Relaxed structures from a DFT study of interstitial Co at the 90° Shockley partial in Si (Fd-3m)

They can include metastable forms and reference structures, such as a clean host or a free molecule. Learned potentials proposed many of the starting structures, and made any amorphous part.

The defect in the dipole's cell (CoSi576, net moment 1 μB), relaxed in r2SCAN:
577
Lattice="18.8433 -18.9121 -0.0004 21.0148 18.9121 -0.0003 0 0 15.3992" pbc="T T T"
Si 16.464 -12.985 0.039
Si 23.088 -12.993 0.044
Si 18.678 -12.202 0.036
Si 25.26 -12.158 0.038
Si 11.953 -9.817 0.023
Si 7.476 -6.657 0.045
Si 9.706 -5.787 0.043
Si 31.738 -2.791 0.048
Si 30.84 3.482 0.041
Si 30.783 5.864 0.022
Si 32.998 6.711 0.033
Si 28.499 9.856 0.023
Si 15.163 12.178 0.02
Si 21.755 12.206 0.029
Si 17.339 13.005 0.027
Si 23.971 12.993 0.039
Si 21.013 -16.153 0.094
Si 16.565 -15.346 0.076
Si 9.694 -3.371 0.065
Si 5.067 -2.751 0.101
Si 25.832 -0.407 0.078
Si 35.369 2.767 0.081
Si 8.65 2.897 0.128
Si 4.346 3.566 0.098
Si 17.242 15.358 0.07
Si 23.871 15.354 0.081
Si 19.42 16.162 0.081
Si 31.45 -0.431 0.191
Si 37.952 -0.391 0.169
Si 2.485 0.401 0.18
Si 35.697 0.409 0.209
Si 4.741 -0.395 0.254
Si 9.092 0.619 0.532
Co 27.423 1.205 1.062
Si 28.132 -0.807 1.322
Si 11.36 0.63 1.427
Si 15.741 -0.394 1.698
Si 30.729 -6.776 1.845
Si 19.874 -3.553 1.847
Si 13.145 -3.471 1.827
Si 28.527 -3.031 1.783
Si 22.101 -2.754 1.848
Si 15.445 -2.74 1.826
Si 22.292 -0.403 1.822
Si 18.002 0.395 1.768
Si 24.516 0.365 1.838
Si 18.29 2.743 1.824
Si 11.779 2.911 1.786
Si 20.53 3.544 1.84
Si 13.994 3.599 1.806
Si 27.355 5.82 1.832
Si 14.056 5.938 1.842
Si 21.932 -9.865 1.923
Si 15.297 -9.835 1.926
Si 28.52 -9.795 1.867
Si 17.527 -9.056 1.919
Si 24.124 -9.072 1.916
Si 17.551 -6.695 1.881
Si 24.118 -6.74 1.885
Si 26.321 -6.013 1.871
Si 13.083 -5.852 1.879
Si 19.78 -5.91 1.879
Si 32.896 -5.94 1.929
Si 26.326 -3.702 1.857
Si 24.961 2.694 1.86
Si 27.292 3.42 1.872
Si 20.637 5.903 1.871
Si 29.611 6.62 1.938
Si 16.262 6.706 1.866
Si 22.874 6.688 1.881
Si 9.689 6.801 1.862
Si 29.61 9.028 1.949
Si 16.281 9.051 1.899
Si 22.904 9.053 1.914
Si 11.902 9.817 1.859
Si 25.136 9.836 1.921
Si 18.479 9.854 1.91
Si 18.44 12.209 1.946
Si 17.699 -16.145 2.009
Si 19.895 -15.356 2.011
Si 13.104 -13.003 1.969
Si 19.785 -13.003 1.968
Si 15.329 -12.204 1.96
Si 21.981 -12.214 1.964
Si 10.817 -9.025 1.951
Si 10.825 -6.62 1.956
Si 6.319 -5.889 1.974
Si 32.822 -3.595 1.966
Si 6.246 -3.517 2.013
Si 34.97 -2.75 1.994
Si 8.466 -2.649 2.026
Si 31.971 2.697 2.012
Si 5.444 2.767 2.034
Si 34.197 3.538 2.001
Si 7.572 3.66 2.041
Si 7.511 5.992 1.97
Si 25.109 12.21 1.958
Si 20.639 12.999 1.958
Si 20.534 15.356 1.999
Si 22.732 16.148 2.012
Si 1.415 -0.403 2.098
Si 34.55 -0.409 2.121
Si 39.022 0.407 2.087
Si 32.233 0.339 2.248
Si 5.809 0.42 2.203
Si 8.089 -0.312 2.391
Si 12.375 -0.303 3.423
Si 27.753 0.375 3.421
Si 14.668 0.407 3.6
Si 29.628 -3.737 3.738
Si 12.023 -2.645 3.743
Si 19.036 -0.402 3.723
Si 15.001 2.751 3.723
Si 10.779 3.76 3.737
Si 18.634 -9.848 3.85
Si 25.223 -9.834 3.846
Si 20.846 -9.06 3.844
Si 27.423 -9.066 3.804
Si 14.168 -9.049 3.846
Si 27.415 -6.751 3.795
Si 14.192 -6.668 3.809
Si 20.864 -6.704 3.811
Si 29.627 -6.047 3.757
Si 16.445 -5.904 3.802
Si 23.074 -5.908 3.807
Si 23.156 -3.555 3.781
Si 16.538 -3.541 3.762
Si 18.794 -2.755 3.77
Si 25.367 -2.773 3.772
Si 25.555 -0.414 3.759
Si 21.271 0.408 3.753
Si 28.372 2.673 3.81
Si 21.6 2.753 3.773
Si 17.224 3.539 3.751
Si 23.869 3.531 3.784
Si 17.328 5.896 3.786
Si 23.979 5.894 3.802
Si 10.784 6.065 3.775
Si 26.242 6.64 3.785
Si 13.002 6.745 3.771
Si 19.544 6.696 3.799
Si 26.264 9.032 3.834
Si 13.001 9.067 3.785
Si 19.574 9.055 3.83
Si 21.79 9.844 3.842
Si 15.194 9.853 3.819
Si 15.155 12.193 3.85
Si 21.012 -16.156 3.943
Si 16.561 -15.351 3.927
Si 16.46 -12.991 3.89
Si 23.085 -12.998 3.895
Si 18.674 -12.207 3.887
Si 25.258 -12.165 3.891
Si 11.929 -9.849 3.876
Si 7.475 -6.659 3.894
Si 9.705 -5.788 3.893
Si 9.695 -3.372 3.915
Si 31.753 -2.858 3.922
Si 5.068 -2.751 3.949
Si 35.363 2.761 3.933
Si 30.721 3.381 3.908
Si 4.345 3.563 3.948
Si 30.715 5.795 3.886
Si 32.95 6.664 3.888
Si 28.496 9.853 3.873
Si 21.756 12.205 3.877
Si 17.335 13.007 3.871
Si 23.971 12.992 3.887
Si 17.231 15.36 3.912
Si 23.873 15.352 3.928
Si 19.411 16.16 3.925
Si 37.918 -0.397 3.996
Si 2.486 0.399 4.028
Si 35.643 0.396 4.029
Si 8.653 2.897 3.978
Si 4.743 -0.395 4.102
Si 31.249 -0.583 4.264
Si 9.097 0.619 4.382
Si 28.977 -0.598 5.157
Si 11.365 0.631 5.279
Si 28.612 -2.878 5.622
Si 15.727 -0.394 5.561
Si 17.98 0.398 5.641
Si 11.781 2.913 5.637
Si 28.523 -9.806 5.723
Si 30.729 -6.779 5.694
Si 17.549 -6.696 5.733
Si 24.153 -6.703 5.732
Si 13.081 -5.854 5.73
Si 19.779 -5.908 5.732
Si 26.359 -5.937 5.712
Si 26.409 -3.602 5.684
Si 13.142 -3.473 5.679
Si 19.876 -3.549 5.702
Si 15.44 -2.741 5.681
Si 22.105 -2.747 5.705
Si 22.332 -0.394 5.679
Si 24.562 0.405 5.688
Si 18.281 2.745 5.68
Si 24.953 2.744 5.716
Si 20.519 3.549 5.7
Si 27.254 3.497 5.727
Si 13.996 3.599 5.657
Si 14.057 5.938 5.692
Si 20.635 5.907 5.723
Si 27.334 5.869 5.735
Si 16.263 6.708 5.712
Si 22.872 6.692 5.732
Si 9.691 6.792 5.715
Si 16.28 9.054 5.74
Si 11.902 9.815 5.707
Si 13.094 -13.016 5.817
Si 19.79 -12.997 5.817
Si 15.321 -12.21 5.808
Si 21.987 -12.203 5.814
Si 21.945 -9.85 5.773
Si 15.293 -9.84 5.776
Si 17.523 -9.058 5.769
Si 10.814 -9.025 5.802
Si 24.14 -9.046 5.766
Si 10.825 -6.62 5.806
Si 32.907 -5.97 5.786
Si 6.319 -5.89 5.823
Si 32.842 -3.637 5.835
Si 34.978 -2.758 5.847
Si 34.185 3.525 5.845
Si 7.512 5.989 5.821
Si 29.596 6.629 5.801
Si 29.61 9.033 5.801
Si 22.902 9.055 5.764
Si 25.137 9.832 5.766
Si 18.48 9.852 5.758
Si 18.439 12.208 5.79
Si 25.11 12.206 5.803
Si 20.639 12.997 5.805
Si 20.533 15.355 5.842
Si 17.701 -16.145 5.855
Si 19.898 -15.353 5.858
Si 6.246 -3.517 5.862
Si 8.466 -2.65 5.875
Si 1.405 -0.406 5.936
Si 39.005 0.404 5.915
Si 31.961 2.663 5.852
Si 5.445 2.765 5.882
Si 7.572 3.658 5.89
Si 22.731 16.146 5.857
Si 34.593 -0.412 5.988
Si 5.814 0.419 6.049
Si 32.3 0.314 6.134
Si 8.092 -0.312 6.238
Si 28.029 0.316 7.229
Si 12.372 -0.302 7.28
Si 25.741 -0.401 7.514
Si 14.665 0.409 7.463
Si 27.424 -9.052 7.648
Si 27.423 -6.733 7.635
Si 29.637 -6.04 7.608
Si 29.642 -3.732 7.562
Si 16.541 -3.539 7.614
Si 23.192 -3.535 7.623
Si 18.799 -2.752 7.624
Si 25.414 -2.745 7.604
Si 12.022 -2.644 7.595
Si 19.056 -0.399 7.577
Si 21.302 0.409 7.609
Si 28.4 2.651 7.603
Si 15 2.753 7.579
Si 21.602 2.759 7.627
Si 17.224 3.543 7.609
Si 23.864 3.549 7.641
Si 10.777 3.758 7.589
Si 17.327 5.901 7.638
Si 10.784 6.063 7.629
Si 13.001 6.744 7.62
Si 13.002 9.065 7.634
Si 16.463 -12.988 7.736
Si 23.089 -12.994 7.744
Si 18.677 -12.202 7.734
Si 25.261 -12.16 7.739
Si 11.931 -9.847 7.725
Si 18.64 -9.842 7.698
Si 25.228 -9.827 7.694
Si 20.854 -9.05 7.693
Si 14.17 -9.047 7.696
Si 7.475 -6.655 7.745
Si 14.194 -6.666 7.66
Si 20.88 -6.693 7.658
Si 16.447 -5.902 7.653
Si 23.094 -5.891 7.653
Si 9.704 -5.786 7.743
Si 30.734 3.382 7.746
Si 30.724 5.798 7.733
Si 23.972 5.91 7.662
Si 19.546 6.696 7.654
Si 26.225 6.684 7.662
Si 32.955 6.667 7.737
Si 19.574 9.054 7.682
Si 26.256 9.06 7.698
Si 15.2 9.836 7.67
Si 21.792 9.841 7.696
Si 28.495 9.86 7.725
Si 15.168 12.169 7.702
Si 21.756 12.202 7.726
Si 17.342 13 7.72
Si 23.972 12.987 7.735
Si 21.017 -16.154 7.788
Si 16.565 -15.348 7.772
Si 9.694 -3.37 7.766
Si 31.777 -2.886 7.783
Si 5.067 -2.752 7.797
Si 37.948 -0.395 7.848
Si 35.369 2.76 7.776
Si 8.651 2.897 7.829
Si 4.348 3.566 7.795
Si 23.873 15.349 7.775
Si 17.245 15.353 7.761
Si 19.422 16.158 7.773
Si 4.745 -0.396 7.944
Si 2.491 0.4 7.862
Si 35.688 0.401 7.883
Si 31.33 -0.606 8.148
Si 9.089 0.619 8.233
Si 29.07 -0.609 9.085
Si 11.355 0.63 9.13
Si 15.745 -0.393 9.416
Si 30.736 -6.78 9.543
Si 26.438 -3.585 9.528
Si 13.145 -3.47 9.529
Si 19.899 -3.539 9.547
Si 28.652 -2.888 9.471
Si 15.445 -2.738 9.532
Si 22.136 -2.734 9.546
Si 22.431 -0.386 9.505
Si 18.01 0.397 9.501
Si 24.703 0.402 9.482
Si 18.291 2.747 9.535
Si 11.778 2.911 9.488
Si 27.286 3.484 9.529
Si 13.991 3.602 9.508
Si 14.055 5.942 9.543
Si 15.3 -9.833 9.624
Si 21.952 -9.843 9.621
Si 28.521 -9.793 9.572
Si 17.531 -9.051 9.618
Si 24.147 -9.036 9.614
Si 17.56 -6.688 9.581
Si 24.166 -6.692 9.58
Si 32.922 -5.992 9.635
Si 13.084 -5.85 9.579
Si 19.793 -5.898 9.579
Si 26.372 -5.922 9.557
Si 24.987 2.748 9.551
Si 20.532 3.545 9.561
Si 20.637 5.905 9.58
Si 27.348 5.863 9.574
Si 29.605 6.636 9.646
Si 16.261 6.709 9.566
Si 22.874 6.688 9.598
Si 9.688 6.802 9.565
Si 29.614 9.039 9.649
Si 16.281 9.053 9.597
Si 22.902 9.054 9.622
Si 11.903 9.815 9.557
Si 25.132 9.843 9.63
Si 18.48 9.851 9.609
Si 18.443 12.204 9.641
Si 17.713 -16.14 9.699
Si 19.907 -15.347 9.705
Si 13.105 -13.009 9.664
Si 19.797 -12.991 9.664
Si 15.331 -12.203 9.656
Si 21.993 -12.197 9.662
Si 10.818 -9.02 9.65
Si 10.827 -6.616 9.656
Si 6.317 -5.886 9.674
Si 32.876 -3.667 9.681
Si 6.243 -3.515 9.712
Si 35 -2.762 9.696
Si 8.463 -2.648 9.726
Si 31.982 2.666 9.693
Si 5.442 2.767 9.733
Si 34.201 3.532 9.689
Si 7.57 3.66 9.74
Si 7.511 5.992 9.671
Si 25.106 12.214 9.661
Si 20.642 12.996 9.655
Si 20.538 15.352 9.692
Si 22.736 16.145 9.706
Si 1.433 -0.403 9.778
Si 34.651 -0.411 9.837
Si 39.051 0.413 9.752
Si 5.803 0.419 9.9
Si 32.376 0.323 9.984
Si 8.083 -0.312 10.089
Si 12.368 -0.302 11.124
Si 28.102 0.333 11.118
Si 14.658 0.411 11.303
Si 29.664 -3.739 11.417
Si 25.435 -2.733 11.449
Si 12.02 -2.643 11.443
Si 19.119 -0.399 11.425
Si 25.812 -0.395 11.379
Si 28.437 2.67 11.425
Si 14.998 2.754 11.426
Si 10.776 3.76 11.437
Si 18.648 -9.835 11.546
Si 25.229 -9.822 11.544
Si 14.177 -9.039 11.544
Si 20.861 -9.043 11.541
Si 27.423 -9.038 11.501
Si 14.201 -6.66 11.507
Si 20.89 -6.685 11.507
Si 27.423 -6.715 11.49
Si 29.644 -6.044 11.46
Si 16.455 -5.896 11.5
Si 23.104 -5.881 11.501
Si 16.554 -3.533 11.461
Si 23.21 -3.524 11.471
Si 18.817 -2.747 11.469
Si 21.4 0.397 11.462
Si 21.637 2.75 11.48
Si 17.221 3.544 11.457
Si 23.909 3.518 11.504
Si 17.325 5.901 11.489
Si 23.99 5.888 11.518
Si 10.783 6.065 11.476
Si 13 6.749 11.473
Si 19.542 6.699 11.504
Si 26.243 6.661 11.514
Si 26.263 9.047 11.548
Si 13.001 9.071 11.488
Si 19.572 9.057 11.534
Si 15.199 9.841 11.528
Si 21.789 9.845 11.548
Si 21.013 -16.153 11.641
Si 16.585 -15.337 11.617
Si 16.476 -12.978 11.584
Si 23.088 -12.991 11.594
Si 18.688 -12.194 11.583
Si 25.26 -12.156 11.589
Si 11.939 -9.838 11.572
Si 7.474 -6.653 11.593
Si 9.704 -5.784 11.592
Si 9.692 -3.369 11.615
Si 31.814 -2.914 11.615
Si 5.066 -2.75 11.65
Si 35.396 2.772 11.616
Si 30.763 3.402 11.585
Si 4.345 3.567 11.647
Si 30.739 5.812 11.576
Si 32.968 6.678 11.583
Si 28.498 9.861 11.573
Si 15.168 12.175 11.567
Si 21.754 12.207 11.58
Si 17.347 12.996 11.572
Si 23.969 12.995 11.59
Si 17.252 15.346 11.614
Si 23.87 15.356 11.629
Si 19.428 16.157 11.623
Si 38.006 -0.391 11.679
Si 2.482 0.4 11.725
Si 35.781 0.421 11.696
Si 8.65 2.898 11.678
Si 4.738 -0.394 11.802
Si 31.44 -0.629 11.961
Si 9.088 0.619 12.082
Si 29.226 -0.623 12.901
Si 11.356 0.63 12.979
Si 15.74 -0.392 13.247
Si 28.653 -2.867 13.308
Si 18.002 0.397 13.317
Si 11.777 2.912 13.337
Si 28.522 -9.796 13.417
Si 30.734 -6.772 13.402
Si 17.564 -6.683 13.429
Si 24.168 -6.684 13.432
Si 19.797 -5.895 13.426
Si 26.37 -5.893 13.414
Si 13.086 -5.848 13.427
Si 13.146 -3.469 13.375
Si 19.907 -3.535 13.395
Si 26.429 -3.544 13.399
Si 15.446 -2.737 13.375
Si 22.148 -2.735 13.398
Si 22.519 -0.396 13.387
Si 24.852 0.357 13.421
Si 18.292 2.745 13.376
Si 25.045 2.715 13.424
Si 20.533 3.545 13.396
Si 27.344 3.455 13.376
Si 13.991 3.601 13.357
Si 27.374 5.845 13.428
Si 14.054 5.94 13.393
Si 20.637 5.904 13.423
Si 16.26 6.708 13.417
Si 22.873 6.686 13.437
Si 9.689 6.8 13.412
Si 11.903 9.821 13.413
Si 13.125 -12.988 13.51
Si 19.794 -12.992 13.516
Si 15.345 -12.19 13.503
Si 21.991 -12.196 13.513
Si 15.308 -9.823 13.473
Si 21.952 -9.841 13.472
Si 10.823 -9.015 13.499
Si 17.537 -9.045 13.466
Si 24.148 -9.03 13.464
Si 10.829 -6.613 13.504
Si 32.917 -5.971 13.499
Si 6.318 -5.888 13.525
Si 34.999 -2.765 13.542
Si 32.026 2.704 13.522
Si 34.232 3.557 13.53
Si 7.512 5.992 13.519
Si 29.622 6.645 13.493
Si 29.619 9.044 13.495
Si 16.28 9.053 13.451
Si 22.904 9.052 13.468
Si 25.134 9.84 13.474
Si 18.479 9.854 13.462
Si 18.441 12.208 13.498
Si 25.108 12.212 13.509
Si 20.64 13.001 13.509
Si 20.536 15.357 13.549
Si 17.705 -16.14 13.557
Si 19.901 -15.348 13.559
Si 32.855 -3.639 13.558
Si 6.244 -3.516 13.563
Si 8.464 -2.649 13.576
Si 1.415 -0.401 13.647
Si 34.774 -0.4 13.631
Si 39.023 0.41 13.632
Si 5.442 2.767 13.583
Si 7.57 3.66 13.59
Si 22.733 16.15 13.562
Si 32.572 0.381 13.716
Si 5.806 0.42 13.752
Si 8.085 -0.312 13.94
Si 12.373 -0.302 14.972
Si 29.298 0.364 15.041
Si 14.666 0.408 15.147
Si 19.077 -0.399 15.244
Si 28.612 2.668 15.222
Si 27.425 -9.044 15.343
Si 27.421 -6.722 15.332
Si 29.639 -6.023 15.316
Si 16.456 -5.893 15.348
Si 29.632 -3.708 15.262
Si 16.549 -3.533 15.306
Si 23.187 -3.542 15.33
Si 18.809 -2.749 15.311
Si 25.401 -2.743 15.348
Si 12.023 -2.644 15.292
Si 21.332 0.402 15.257
Si 15 2.752 15.272
Si 21.625 2.751 15.315
Si 17.224 3.541 15.301
Si 23.9 3.521 15.327
Si 10.776 3.76 15.287
Si 17.327 5.898 15.337
Si 10.782 6.065 15.325
Si 13 6.745 15.322
Si 26.234 6.663 15.338
Si 13.001 9.066 15.337
Si 18.639 -9.842 15.397
Si 25.227 -9.824 15.392
Si 20.852 -9.053 15.392
Si 14.187 -9.028 15.394
Si 14.204 -6.653 15.357
Si 20.876 -6.696 15.357
Si 23.088 -5.897 15.354
Si 23.983 5.889 15.355
Si 19.544 6.696 15.35
Si 26.263 9.047 15.392
Si 19.573 9.055 15.383
Si 15.197 9.843 15.38
Si 21.79 9.844 15.394
